Computed values

Task: estimate the PBEsol result for Pd7In in I4/mmm (+3% uniaxial strain along [100]).
Answer: density of states within about 0.2 eV of the Fermi energy 1.263 states/eV per atom, energy difference ΔE with respect to the unstrained lattice 3.046 meV/atom and uniaxial normal stress (compression negative) 2.383 GPa

Q: What does mBEEF give for TaNiCuAl in F-43m?
A: The density of states within about 0.2 eV of the Fermi energy is 0.442 states/eV per atom and the average electron speed at the Fermi level is 4.699 10⁵ m/s.

Task: estimate the rMS-RPBEl result for Hf6N2O in P-31m (at the lattice parameters of Ti6N2O).
Answer: density of states within about 0.2 eV of the Fermi energy 0.626 states/eV per atom

Q: What does PBEsol give for NbRu2Cu in Fm-3m?
A: The density of states within about 0.2 eV of the Fermi energy is 1.136 states/eV per atom, the average electron speed at the Fermi level is 3.330 10⁵ m/s, the polycrystalline shear modulus in the Voigt-Reuss-Hill approximation is 67.50 GPa, the Hill-averaged Young's modulus is 185.7 GPa, the C11 is 283.1 GPa and the C12 is 232.5 GPa.

Q: What does r²SCAN give for W3P in Pm-3n?
A: The density of states within about 0.2 eV of the Fermi energy is 0.526 states/eV per atom.

Task: estimate the MS0 result for SrMgAu2Ga2 in P-3m1.
Answer: density of states within about 0.2 eV of the Fermi energy 0.312 states/eV per atom

Task: estimate the r²SCAN result for HfNb2C2N in P3m1.
Answer: density of states within about 0.2 eV of the Fermi energy 0.298 states/eV per atom, orientationally averaged unscreened plasma frequency 5.778 eV, Drude plasma frequency for light polarized in the basal plane 6.364 eV, c-axis Drude plasma frequency 4.379 eV, ρ0λ averaged over transport directions 10.73 10⁻¹⁶ Ω m² and basal-plane ρλ 9.050 10⁻¹⁶ Ω m²

Q: What does LDA give for ScAlSi in I4_1md?
A: The density of states within about 0.2 eV of the Fermi energy is 0.212 states/eV per atom.

Task: estimate the optB86b-vdW result for VMnIrNi in Pmmm (remark: doubtful).
Answer: density of states within about 0.2 eV of the Fermi energy 0.948 states/eV per atom, average electron speed at the Fermi level 2.936 10⁵ m/s, spin polarization near the Fermi level -0.29 % and largest on-site spin moment 2.403 Bohr magnetons

Task: estimate the optB88-vdW+SOC result for TiMnRu2 in P4/mmm.
Answer: density of states within about 0.2 eV of the Fermi energy 0.552 states/eV per atom, largest on-site spin moment 3.028 Bohr magnetons and maximum absolute site-resolved orbital moment m_orb 0.041 Bohr magnetons

Task: estimate the PBEsol result for AuIn in I41/amd.
Answer: density of states within about 0.2 eV of the Fermi energy 0.397 states/eV per atom and average electron speed at the Fermi level 10.18 10⁵ m/s

Q: What does r²SCAN give for Hf4AuC2P in P-6m2?
A: The density of states within about 0.2 eV of the Fermi energy is 0.386 states/eV per atom.